## NaGaSbH [P3m1]
r2SCAN shifted to the HSE06 gap results
n(0): 2.91
electronic part of the relative permittivity (εel): 8.49
optical constant n at 589 nm: 3.51
optical birefringence (λ → ∞): 0.664
optical birefringence at 589 nm: 1.171
lowest photon energy with direct absorption coefficient α_dir ≥ 1 μm⁻¹: 1.82 eV

## K4CoP2S8 [P-1]
r2SCAN+rVV10 shifted to the HSE06 gap results
n(0): 1.97
electronic part of the relative permittivity (εel): 3.88
optical constant n at 589 nm: 2.02
optical birefringence (λ → ∞): 0.165
optical birefringence at 589 nm: 0.187
Abbe coefficient: 24

## monoclinic C17H11MnN5S2 [C2/c]
r2SCAN+rVV10 shifted to the HSE06 gap results
n(0): 1.85
electronic part of the relative permittivity (εel): 3.44
optical constant n at 589 nm: 1.92
optical birefringence (λ → ∞): 0.350
optical birefringence at 589 nm: 0.393
lowest photon energy with direct absorption coefficient α_dir ≥ 1 μm⁻¹: 3.51 eV

## tetragonal BaAg2SiO4 [I-42m]
r2SCAN shifted to the HSE06 gap results
n(0): 1.95
electronic part of the relative permittivity (εel): 3.79
optical constant n at 589 nm: 1.99
optical birefringence (λ → ∞): 0.015
optical birefringence at 589 nm: 0.021
lowest photon energy with direct absorption coefficient α_dir ≥ 1 μm⁻¹: 3.50 eV

## Li3Sc3USe8 [R-3m]
r2SCAN shifted to the HSE06 gap results
n(0): 2.57
electronic part of the relative permittivity (εel): 6.62
optical constant n at 589 nm: 2.28
optical birefringence (λ → ∞): 0.308
optical birefringence at 589 nm: 1.211
lowest photon energy with direct absorption coefficient α_dir ≥ 1 μm⁻¹: 1.84 eV

## rhombohedral AmO2F2 [R-3m]
r2SCAN+rVV10 shifted to the HSE06 gap results
n(0): 1.77
electronic part of the relative permittivity (εel): 3.12
optical constant n at 589 nm: 1.79
optical birefringence (λ → ∞): 0.477
optical birefringence at 589 nm: 0.498
Abbe coefficient: 44

## orthorhombic FrK4I5 [Immm]
r2SCAN+rVV10 shifted to the HSE06 gap results
n(0): 1.72
electronic part of the relative permittivity (εel): 2.97
optical constant n at 589 nm: 1.76
optical birefringence (λ → ∞): 0.005
optical birefringence at 589 nm: 0.006
Abbe coefficient: 27

## Ca3Fe2TiO8 [P21]
r2SCAN+U shifted to the HSE06 gap results
n(0): 2.08
electronic part of the relative permittivity (εel): 4.33
optical constant n at 589 nm: 2.16
optical birefringence (λ → ∞): 0.020
optical birefringence at 589 nm: 0.024
Abbe coefficient: 19

## monoclinic CuGaTeS [Cc]
r2SCAN shifted to the HSE06 gap results
n(0): 2.93
electronic part of the relative permittivity (εel): 8.58
optical constant n at 589 nm: 3.43
optical birefringence (λ → ∞): 0.019
optical birefringence at 589 nm: 0.153
lowest photon energy with direct absorption coefficient α_dir ≥ 1 μm⁻¹: 1.79 eV

## cubic Rb6BaBr8 [Fm-3m]
r2SCAN+rVV10 shifted to the HSE06 gap results
n(0): 1.59
electronic part of the relative permittivity (εel): 2.54
optical constant n at 589 nm: 1.62
Abbe coefficient: 37
lowest photon energy with direct absorption coefficient α_dir ≥ 1 μm⁻¹: 5.67 eV
computed E_onset − Eg: 0.01 eV

## monoclinic CsNpTe2Cl [P2_1/m]
r2SCAN+rVV10 shifted to the HSE06 gap results
n(0): 2.48
electronic part of the relative permittivity (εel): 6.17
optical constant n at 589 nm: 2.60
optical birefringence (λ → ∞): 0.526
optical birefringence at 589 nm: 0.695
lowest photon energy with direct absorption coefficient α_dir ≥ 1 μm⁻¹: 1.47 eV

## rhombohedral Rb3In3SnO8 [R-3m]
r2SCAN shifted to the HSE06 gap results
n(0): 1.83
electronic part of the relative permittivity (εel): 3.34
optical constant n at 589 nm: 1.86
optical birefringence (λ → ∞): 0.072
optical birefringence at 589 nm: 0.078
Abbe coefficient: 32

## monoclinic BaCu(SeO3)2 [P2_1/c]
r2SCAN shifted to the HSE06 gap results
n(0): 1.82
electronic part of the relative permittivity (εel): 3.32
optical constant n at 589 nm: 1.85
optical birefringence (λ → ∞): 0.026
optical birefringence at 589 nm: 0.034
Abbe coefficient: 35

## MgCdSe2 [Pmn21]
r2SCAN+rVV10 shifted to the HSE06 gap results
n(0): 2.45
electronic part of the relative permittivity (εel): 5.98
optical constant n at 589 nm: 2.71
optical birefringence (λ → ∞): 0.167
optical birefringence at 589 nm: 0.324
lowest photon energy with direct absorption coefficient α_dir ≥ 1 μm⁻¹: 2.15 eV

## tetragonal Cs3Cd2Cl7 [I4/mmm]
r2SCAN+rVV10 shifted to the HSE06 gap results
n(0): 1.74
electronic part of the relative permittivity (εel): 3.01
optical constant n at 589 nm: 1.76
optical birefringence (λ → ∞): 0.005
optical birefringence at 589 nm: 0.005
Abbe coefficient: 36

## Cs3Ag2F9 [P-3m1]
r2SCAN shifted to the HSE06 gap results
n(0): 1.94
electronic part of the relative permittivity (εel): 3.75
optical constant n at 589 nm: 2.20
optical birefringence (λ → ∞): 0.046
optical birefringence at 589 nm: 0.099
Abbe coefficient: 3.0

## monoclinic MgNiGe2O6 [C2/c]
r2SCAN+U shifted to the HSE06 gap results
n(0): 1.78
electronic part of the relative permittivity (εel): 3.16
optical constant n at 589 nm: 1.81
optical birefringence (λ → ∞): 0.040
optical birefringence at 589 nm: 0.042
Abbe coefficient: 42

## orthorhombic Rb2SeS2 [Cmc2_1]
r2SCAN+rVV10 shifted to the HSE06 gap results
n(0): 2.09
electronic part of the relative permittivity (εel): 4.36
optical constant n at 589 nm: 2.31
optical birefringence (λ → ∞): 0.438
optical birefringence at 589 nm: 0.614
lowest photon energy with direct absorption coefficient α_dir ≥ 1 μm⁻¹: 2.14 eV

## orthorhombic Tl2PaTaO8 [Cmmm]
r2SCAN shifted to the HSE06 gap results
n(0): 2.19
electronic part of the relative permittivity (εel): 4.81
optical constant n at 589 nm: 2.27
optical birefringence (λ → ∞): 0.213
optical birefringence at 589 nm: 0.225
Abbe coefficient: 21

## beta-NH4CH2O2N
r2SCAN+rVV10 shifted to the HSE06 gap results
n(0): 1.56
electronic part of the relative permittivity (εel): 2.44
optical constant n at 589 nm: 1.58
optical birefringence (λ → ∞): 0.154
optical birefringence at 589 nm: 0.161
Abbe coefficient: 65

## triclinic TlCu2HfBr8 [P-1]
r2SCAN+rVV10 shifted to the HSE06 gap results
n(0): 2.39
electronic part of the relative permittivity (εel): 5.70
optical constant n at 589 nm: 1.94
optical birefringence (λ → ∞): 0.439
optical birefringence at 589 nm: 0.653
lowest photon energy with direct absorption coefficient α_dir ≥ 1 μm⁻¹: 0.95 eV

## tetragonal K4GeBr6 [P4/mnc]
r2SCAN+rVV10 shifted to the HSE06 gap results
n(0): 1.88
electronic part of the relative permittivity (εel): 3.55
optical constant n at 589 nm: 1.95
optical birefringence (λ → ∞): 0.036
optical birefringence at 589 nm: 0.043
Abbe coefficient: 17

## orthorhombic cupric molybdate [Cmcm]
r2SCAN shifted to the HSE06 gap results
n(0): 2.04
electronic part of the relative permittivity (εel): 4.17
optical constant n at 589 nm: 2.09
optical birefringence (λ → ∞): 0.099
optical birefringence at 589 nm: 0.109
Abbe coefficient: 31

## rhombohedral CdGaSbTe [R3m]
r2SCAN+rVV10 shifted to the HSE06 gap results
n(0): 3.32
electronic part of the relative permittivity (εel): 11.0
optical constant n at 589 nm: 3.86
optical birefringence (λ → ∞): 0.147
optical birefringence at 589 nm: 0.070
lowest photon energy with direct absorption coefficient α_dir ≥ 1 μm⁻¹: 0.75 eV

## orthorhombic BaAuPuTe3 [Cmcm]
r2SCAN+rVV10 shifted to the HSE06 gap results
n(0): 2.92
electronic part of the relative permittivity (εel): 8.53
optical constant n at 589 nm: 3.03
optical birefringence (λ → ∞): 0.146
optical birefringence at 589 nm: 0.300
lowest photon energy with direct absorption coefficient α_dir ≥ 1 μm⁻¹: 1.60 eV

## monoclinic Na3NpV2S6 [C2/m]
r2SCAN shifted to the HSE06 gap results
n(0): 2.87
electronic part of the relative permittivity (εel): 8.26
optical constant n at 589 nm: 2.80
optical birefringence (λ → ∞): 0.869
optical birefringence at 589 nm: 0.831
lowest photon energy with direct absorption coefficient α_dir ≥ 1 μm⁻¹: 0.90 eV

## monoclinic RhSeBr [P2_1/m]
r2SCAN+rVV10 shifted to the HSE06 gap results
n(0): 3.10
electronic part of the relative permittivity (εel): 9.63
optical constant n at 589 nm: 3.96
optical birefringence (λ → ∞): 0.432
optical birefringence at 589 nm: 0.358
lowest photon energy with direct absorption coefficient α_dir ≥ 1 μm⁻¹: 1.85 eV

## monoclinic Pd2N2F3 [C2/m]
r2SCAN+rVV10 shifted to the HSE06 gap results
n(0): 3.23
electronic part of the relative permittivity (εel): 10.4
optical birefringence (λ → ∞): 2.790
optical birefringence at 589 nm: 0.997
lowest photon energy with direct absorption coefficient α_dir ≥ 1 μm⁻¹: 0.86 eV
computed E_onset − Eg: 0.06 eV

## trigonal LuSc2N3 [P-3m1]
r2SCAN shifted to the HSE06 gap results
n(0): 3.00
electronic part of the relative permittivity (εel): 8.98
optical constant n at 589 nm: 3.55
optical birefringence (λ → ∞): 0.010
optical birefringence at 589 nm: 0.003
lowest photon energy with direct absorption coefficient α_dir ≥ 1 μm⁻¹: 1.80 eV

## orthorhombic KAuSe5 [Ibam]
r2SCAN+rVV10 shifted to the HSE06 gap results
n(0): 2.70
electronic part of the relative permittivity (εel): 7.27
optical constant n at 589 nm: 3.38
optical birefringence (λ → ∞): 0.443
optical birefringence at 589 nm: 0.923
lowest photon energy with direct absorption coefficient α_dir ≥ 1 μm⁻¹: 1.90 eV

## monoclinic Ba2NiH4 [C2/c]
r2SCAN shifted to the HSE06 gap results
n(0): 2.56
electronic part of the relative permittivity (εel): 6.56
optical constant n at 589 nm: 3.03
optical birefringence (λ → ∞): 0.090
optical birefringence at 589 nm: 0.110
lowest photon energy with direct absorption coefficient α_dir ≥ 1 μm⁻¹: 1.46 eV

## Bi2SiO5 [C2/c]
r2SCAN shifted to the HSE06 gap + SOC results
n(0): 2.17
electronic part of the relative permittivity (εel): 4.72
optical constant n at 589 nm: 2.26
optical birefringence (λ → ∞): 0.050
optical birefringence at 589 nm: 0.055
Abbe coefficient: 18